First-principles data

Crystal & Space group & Theory & Remark & Highest Γ-point phonon frequency [cm^-1] \\
\hline
Si5Sn & P3m1 & GGA-PBEsol & without LO-TO splitting & 481 \\
PtMgLiSb & No. 216 & r²SCAN & without LO-TO splitting & 320 \\